Within r²SCAN+rVV10, NbPd3 (001) (I4/mmm)/Ar (100) (Fm-3m) is found to have a shortest film–substrate distance of 3.35 Å and an interface dipole Δ of 0.448 eV.
I4/mmm In(001) on 4H SiC(11-20) was studied in r²SCAN+rVV10, where its shortest film–substrate distance equals 2.24 Å and its interface dipole Δ equals -0.913 eV.
Within r²SCAN+U, 2H-CuGaO2 in P63/mmc is found to have a total magnetic moment per atom of 0.00 μB per atom.
Within r2SCAN, the a-Al2O3/MnTa interface (remark: a learned potential made the glass; this method failed a lab check: effective work function on HfO₂) is found to have an eWF of 4.00 eV.
PbZrO3 (001) (Pbam)/SrZrO3 (100) (Pm-3m) was studied in r²SCAN+rVV10, where its work of separation equals 2.83 J/m², its shortest film–substrate distance equals 2.07 Å and its interface dipole Δ equals 1.50 eV.
Within r2SCAN, cubic InHf3O in Pm-3m is found to have a cell volume per atom of 17.7 Å^3/atom.
the a-Ba2Ta2O7/4H-SiC insulator-semiconductor interface was studied in r2SCAN (remark: a learned potential made the glass), where its mass density of the insulator equals 6.06 g/cc and its optical dielectric constant of the insulator equals 3.25.
the a-Al2O3/IrLa interface was studied in r²SCAN with HSE06 band edges (remark: a learned potential made the glass; doubtful), where its Schottky barrier to the valence band equals 4.97 eV.
tetragonal Os3VZrSc in P4mm was studied in r2SCAN, where its density equals 13.24 g/cc, its energy relative to competing phases equals 61 meV/atom, its E_coh equals 6.87 eV atom⁻¹ and its density of states at the Fermi energy equals 0.28 per eV per atom.
In0.25Ga0.75As0.1875Sb0.8125/In0.25Al0.75As on In0.625Al0.375As(001) was studied in HSE06+SOC, where its electron barrier from In0.25Ga0.75As0.1875Sb0.8125 into In0.25Al0.75As equals 0.244 eV, its hole barrier from In0.25Ga0.75As0.1875Sb0.8125 into In0.25Al0.75As equals 1.03 eV, its theoretical energy gap of In0.25Ga0.75As0.1875Sb0.8125 equals 0.405 eV and its theoretical energy gap of In0.25Al0.75As equals 1.68 eV.
Within r2SCAN, Co3Si5P in P-3m1 is found to have a first-step mass gain due to Cu uptake of 170.3 %.
LaCuO3 (11-20) (R-3c)/ScS (100) (Fm-3m), fit 2 was studied in r²SCAN+rVV10, where its work of separation equals 4.86 J/m², its shortest film–substrate distance equals 1.85 Å and its contact potential equals 3.30 eV.